Computed values

crystal & system & theory & remark & result \\
\hline
bare InAs(111)B-(2×2) & reaction In(CH3)3(g) → In(CH3)2* + CH3* (dissociative adsorption) at two atoms of one trimer (bare As and bare As), 1.92 nm² surface cell & rev-vdW-DF2//r2SCAN+rVV10 & r2SCAN+rVV10 missed its lab check on barriers; other bonds change too & reverse activation barrier E$_{a}$(rev) 0.85 eV \\
Ge(100)-(2×1):Br with one Br on each dimer atom & etch step (*Ge)GeBr3 + F(g) → *Ge• + GeBr3F(g) (F• breaking the last Ge-Ge back bond; once the site has reacted with 2 Br2), 1.28 nm² surface cell & rev-vdW-DF2//r2SCAN+rVV10 & r2SCAN+rVV10 missed its lab check on barriers; includes the strain of a crowded layer; other bonds change too; semilocal DFT tends to lower or remove radicals' barriers & reverse activation barrier relative to the adsorbed products 4.41 eV; overall barrier including desorption (largest rise from any state to a later one) 0.36 eV \\
H-passivated GaN(0001) (2×2) surface with N adatoms & reaction SiH2Cl2(g) + H* → SiH2Cl* + HCl(g) (exchange with a surface group; the molecule's Cl atom bonds to the surface group's H atom, and the rest of the molecule stays on the surface) at a surface N adatom, 1.05 nm² surface cell & HSE06-D3(BJ)//r2SCAN+rVV10 & not checked against measurements; a higher saddle may lie on the way; the saddle covers only a later part of the step; the saddle covers only part of the step; the saddle may be that of another motion & E$_{a}$,rev (from adsorbed products) 0.02 eV \\
a Si dangling bond (backed by two Si and one O) near the interface of HfSiO4 on Si(001) & 0.6 Å into the Si from interface 2, the lower (001) face of Si against HfSiO4, total charge 0, reaction: Si-H + HF → Si-F + H2 & HISS & one path at one site in one model; an end point may not be fully relaxed; more than one step, with one saddle converged; HSE06 and r2SCAN have different tops; not checked against measurements & backward barrier 1.80 eV \\
hydroxylated monoclinic HfO$_{2}$(-111) with 2.3×10¹⁴ cm⁻² terminal and 2.3×10¹⁴ cm⁻² bridging OH groups & reaction O-H* + O-Zr(NMe2)3* → (O)2Zr(NMe2)2* + HNMe2 (later ligand exchange; following O-H* + Zr(NMe2)4 → O-Zr(NMe2)3* + HNMe2; the grafted Zr is bonded to two O of the surface), 1.31 nm² surface cell & RPBE//r2SCAN+rVV10 & r2SCAN+rVV10 missed its lab check on barriers; other bonds change too & E$_{a}$,rev (from adsorbed products) 1.18 eV \\
hydroxylated anatase TiO2(001), with 4.7 terminal OH per nm² & reaction O-H* + SiH2(NEt2)2 → O-SiH2(NEt2)* + HNEt2 (first ligand exchange), 1.28 nm² cell & rev-vdW-DF2//r2SCAN+rVV10 & r2SCAN+rVV10 missed its lab check on barriers; a barrierless path may exist; a higher saddle may lie on the way; the saddle covers only a later part of the step; the saddle covers only part of the step & E$_{a}$,rev (from adsorbed products) 0.44 eV \\
h-La$_{2}$O$_{3}$(0001), bare & etch step COF2(g) → COF (on 1 La and 1 O) + F (on 3 La), with the surface's La-O formed (COF2 breaking its C-F bond), 1.20 nm² surface cell & RPBE//r2SCAN+rVV10 & not checked against measurements; the path starts from an adduct; the saddle covers only a later part of the step; the saddle covers only part of the step & backward barrier 0.77 eV \\
In$_{0.25}$Ga$_{0.75}$N(0001) with H background coverage around the reaction site & reaction Mg(C5H5)2(g) + NH2* → NH(MgC5H5)* + C5H6(g) (exchange with a surface group; the two bonds swap partners) at a surface Ga atom, three-quarters of the surface atoms H-terminated, an adjacent Ga among them, A = 1.11 nm² per cell & RPBE//r2SCAN+rVV10 & not checked against measurements; a barrierless path may exist; a higher saddle may lie on the way; one random arrangement of the alloy; the saddle covers only a later part of the step; the saddle covers only part of the step & reverse barrier relative to an intermediate state 0.88 eV \\
GaP (110) surface, no adsorbates & etch step *GaF + HF(g) → *GaF-F + H (on 1 P) (HF splitting its H-F bond; once the site has reacted with 1 HF), 1.25 nm² surface cell & ωB97M-V//r2SCAN+rVV10 & not checked against measurements; other bonds change too; the product isn't quite the equation's & barrier height for the reverse reaction 1.52 eV \\
a Si dangling bond (backed by three Si) near the interface of HfO2 on Si(001) & 0.7 Å into the Si from interface 2, the lower (001) face of Si against HfO2, total charge 0, reaction: Si-Cl + H2O → Si-OH + HCl & r2SCAN+rVV10 & one path at one site in one model; an end point may not be fully relaxed; more than one step, with one saddle converged; the path dips below its end; not checked against measurements & backward barrier 1.33 eV \\
SiO$_{2}$/Si$_{0.75}$Ge$_{0.25}$(001) strained to Si & Si dangling bond (backed by two Si and one Ge, a centre of the Pb family) near the interface, 0.9 Å into the Si0.75Ge0.25 from interface 1, total charge 0, reaction: Si-F + H2O → Si-OH + HF & r2SCAN meta-GGA & one path at one site in one model; not checked against measurements & backward barrier 0.94 eV \\
near-interface V_O, SiO$_{2}$ on the polar faces of GaN & 3.0 Å into the amorphous SiO2 from interface 1, the Ga face, (0001), of GaN against SiO2, total charge 0, reaction: among the atoms of Si-Si + a free H atom, a step that breaks Ga-O and forms Si-H & RPBE & one path at one site in one model; a more direct path may be much lower; a doubtful saddle; no saddle lies above both ends; not checked against measurements & backward barrier 0.57 eV \\
HfO$_{2}$/GaN(0001) interface with a nearby oxygen vacancy & 3.0 Å into the amorphous HfO2 from interface 1, the Ga face, (0001), of GaN against HfO2, total charge +1, reaction: H in the O vacancy → the vacancy + H on a nearby anion & r2SCAN meta-GGA & one path at one site in one model; the products have a lower arrangement; not checked against measurements & backward barrier 0.28 eV; energy of the final state relative to the initial state 2.72 eV \\
H/Ge(001)-(2×1), H-covered everywhere but the reaction site & reaction SiH2Cl2(g) → SiH2Cl* + Cl* (dissociative adsorption; SiH2Cl goes to the Ge atom and Cl to the B atom) at the two atoms of one dimer (bare Ge and bare B), 2.56 nm² surface cell & rev-vdW-DF2//r2SCAN+rVV10 & r2SCAN+rVV10 missed its lab check on barriers; its electronic state is in doubt & reverse activation barrier E$_{a}$(rev) 1.33 eV \\
three-coordinated Si bonded to one Ge, one O and one Si near the interface of HfO$_{2}$/SiO$_{2}$ on Si$_{0.75}$Ge$_{0.25}$(001) biaxially strained to Si & 0.6 Å into the Si0.75Ge0.25 from interface 1, the upper (001) face of Si0.75Ge0.25 against SiO2, total charge 0, reaction: Si• + H2O → Si-OH + H & HSE06 hybrid DFT & one path at one site in one model; the released atom ends up bonded, not free; an end point may not be fully relaxed; the path dips below its end; the products have a lower arrangement; not checked against measurements & backward barrier 0.60 eV \\
hydroxylated α-Al$_{2}$O$_{3}$(1-102) with 4.1 terminal and 4.1 bridging OH per nm² & etch step *Al + *OH + HF(g) + HF(g) → *Al-F + HF(g) + H2O(g) (HF turning OH into H2O, with a second HF as the proton's relay), 1.22 nm² surface cell & r2SCAN+rVV10 & not checked against measurements; a higher saddle may lie on the way; a lower path may exist; the saddle covers only a later part of the step; the saddle covers only part of the step & E$_{a}$,rev (from adsorbed products) 1.51 eV \\
otherwise clean Si$_{0.5}$Ge$_{0.5}$(001)(2×1) of an unrelaxed epilayer lattice-locked to silicon, −2.0% biaxial strain & reaction CH2* → CH* + H* (decomposition of an adsorbed fragment; the group's H moves to a surface Si atom that is two bonds from its site) bridging the two atoms of one dimer (Si and Si), 2.36 nm² surface cell & RPBE//r2SCAN+rVV10 & r2SCAN+rVV10 missed its lab check on barriers; one random arrangement of the alloy & reverse activation barrier E$_{a}$(rev) 1.44 eV \\
oxygen vacancy near the a-La$_{2}$O$_{3}$/a-SiO$_{2}$ interface & 1.2 Å into the amorphous SiO2 from interface 1, total charge +1, reaction: Si-H-Si → Si-Si + H on a nearby anion & HISS & one path at one site in one model; the products have a lower arrangement; not checked against measurements & backward barrier 2.04 eV; energy of the final state relative to the initial state 0.16 eV \\
α-cristobalite SiO$_{2}$(101) surface with 4.9 single silanol groups/nm² & reaction Zn-O-H* + InMe3 → Zn-O-InMe2* + CH4 (next cycle's ligand exchange; following O-H* + ZnMe2 → O-ZnMe* + CH4 and then O-ZnMe* + H2O → O-Zn(OH)* + CH4; the grafted Zn is bonded to one O and one OH of the surface), 1.63 nm² supercell & HSE06-D3(BJ)//r2SCAN+rVV10 & r2SCAN+rVV10 missed its lab check on barriers; a lower path may exist; other bonds change too & activation barrier for the reverse reaction, starting from the adsorbed products 1.61 eV \\
hydrogen-covered silicon (001)-2×1 surface with its in-plane lattice parameter changed by +3.0% & reaction BH3(g) + H* → BH2* + H2(g) (exchange with a surface group; the two bonds swap partners) at a surface Si atom, 2.51 nm² surface cell & rev-vdW-DF2//r2SCAN+rVV10 & not checked against measurements; a higher saddle may lie on the way; the saddle covers only a later part of the step; the saddle covers only part of the step & E$_{a}$,rev (from adsorbed products) 0.08 eV \\
Cl-covered Ta(110) (0.8 Cl atoms per nm² on the terrace) & etch step *TaCl2 + *Cl → TaCl3(g) (the Ta is an adatom, and takes Cl from the terrace), 1.23 nm² surface cell & r2SCAN+rVV10 & not checked against measurements; a higher saddle may lie on the way; a structure isn't fully relaxed; its electronic state is in doubt; the saddle may be that of another motion & reverse activation barrier relative to the adsorbed products 0.21 eV \\
NH$_{2}$/NH-terminated a-Si$_{3}$N$_{4}$ (4.3 NH$_{2}$ nm⁻², 4.3 NH nm⁻²) & etch step (*N)2(*NH)Si(NH2) + HF(g) + NH3(g) → (*N)2SiF(NH2)···*NH2 + NH3(g) (HF adding across the Si-N back bond (to *NH), with NH3 as the proton's relay), the Si initially bonded to N (1.71, 1.71, 1.81, 1.85 Å), simulation cell of 1.16 nm² & RPBE//r2SCAN+rVV10 & r2SCAN+rVV10 missed its lab check on barriers; a higher saddle may lie on the way; a lower path may exist; its edge-sharing tetrahedra may be unusually reactive; one patch of a glass that a learned potential made; one site of one small amorphous model; other bonds change too; the saddle covers only a later part of the step; the saddle covers only part of the step; the surface is metastable, as it has a lower form & E$_{a}$,rev (from adsorbed products) 3.09 eV \\
As dangling bond with mixed Al/Ga/In back bonds (one of each) near the As-terminated In$_{0.5}$Ga$_{0.5}$As(001)/Al$_{2}$O$_{3}$ interface & 1.1 Å into the In0.5Ga0.5As from interface 1, the upper As-terminated (001) face of In0.5Ga0.5As against Al2O3, total charge 0, reaction: As-H + H2O → As-OH + H2 & HSE06 hybrid DFT & one path at one site in one model; an end point may not be fully relaxed; may include a change elsewhere in the stack; more than one step, with one saddle converged; the path dips below its end; not checked against measurements & backward barrier 0.53 eV \\
a regular O atom near the interface of Si4O5N2 on Si(001) & 0.6 Å into the Si from interface 2, total charge +1, reaction: H in a bond of the channel → H on the interface's O & HSE06 hybrid DFT & one path at one site in one model; an end point may not be fully relaxed; more than one step, with one saddle converged; the path dips below its end; not checked against measurements & backward barrier 1.55 eV \\
Ru(0001) with O adatoms occupying one in four hcp hollows in a (2×2) array & reaction AlMe3 → AlMe2* + Me* (dissociative adsorption), 1.01 nm² surface cell & RPBE//r2SCAN+rVV10 & r2SCAN+rVV10 missed its lab check on barriers; a barrierless path may exist; a higher saddle may lie on the way; the saddle covers only a later part of the step; the saddle covers only part of the step & reverse activation barrier E$_{a}$(rev) 0.50 eV \\
single oxygen vacancy near the interface between (100)-oriented orthorhombic HfO$_{2}$ and the amorphous Al$_{2}$O$_{3}$ beneath it & 0.0 Å into the amorphous Al2O3 from interface 1, total charge +1, reaction: H in the O vacancy → the vacancy + H on a nearby anion & HSE06 hybrid DFT & one path at one site in one model; the products have a lower arrangement; not checked against measurements & backward barrier 0.11 eV; energy of the final state relative to the initial state 2.58 eV \\
clean AlN(0001) (2×2) Al-adatom surface & reaction Si2H6(g) → SiH3* + SiH3* (dissociative adsorption; SiH3 goes to the Al adatom and SiH3 to the Al rest atom) at an adatom and the nearest rest atom (bare Al and bare Al), 1.00 nm² supercell & r2SCAN+rVV10 & this method missed its lab check on barriers; one fragment hasn't reached its own site; other bonds change too; the product isn't quite the equation's; the saddle may be that of another motion & reverse activation barrier E$_{a}$,r 1.06 eV \\
otherwise clean Al0.25Ga0.75N(10-10) & reaction NH3(g) + CH3* → NH2* + CH4(g) (exchange with a surface group; the molecule's H atom bonds to the surface group's C atom, and the rest of the molecule stays on the surface) at a surface Ga atom, a neighbouring N bears H, 1.29 nm² cell & RPBE//r2SCAN+rVV10 & not checked against measurements; a higher saddle may lie on the way; one random arrangement of the alloy; the barrier may be largely the molecule's release from another site; the saddle covers only a later part of the step; the saddle covers only part of the step & E$_{a}$,rev (from adsorbed products) 0.74 eV \\
oxygen vacancy near the interface between Al$_{2}$O$_{3}$ and In-terminated InP(001) & 0.1 Å into the amorphous Al2O3 from interface 1, the upper cation-terminated (001) face of InP against Al2O3, total charge +2, reaction: H in the O vacancy + H on a nearby anion → the vacancy + H2 & HISS & one path at one site in one model; not checked against measurements & backward barrier 0.89 eV \\
In dangling bond (backed by two As and two O) near the Al$_{2}$O$_{3}$/In-terminated InAs(001) interface & 1.0 Å into the InAs from interface 1, the upper cation-terminated (001) face of InAs against Al2O3, total charge 0, reaction: In• + H2O → In-OH + H & LC-ωPBE & one path at one site in one model; the released atom ends up bonded, not free; the end is hardly a minimum; the climb out of an intermediate well exceeds this barrier; more than one step, with one saddle converged; not checked against measurements & backward barrier 0.07 eV \\
oxygen vacancy near the GeO$_{2}$/Ge(001) interface & 2.1 Å into the amorphous GeO2 from interface 1, total charge 0, reaction: Ge-Ge + HF → Ge-F + H-Ge & RPBE & one path at one site in one model; not checked against measurements & backward barrier 1.49 eV \\
fivefold-coordinated site on GaF$_{3}$(01-12) & ligand transfer F* + HBr → Br* + HF, which hands Br to a top Ga atom (originally bonded to 5 F), 2.01 nm² surface cell & RPBE//r2SCAN+rVV10 & r2SCAN+rVV10 missed its lab check on barriers; a higher saddle may lie on the way; a lower path may exist; the saddle covers only a later part of the step; the saddle covers only part of the step & reverse activation barrier relative to the adsorbed products 0.96 eV \\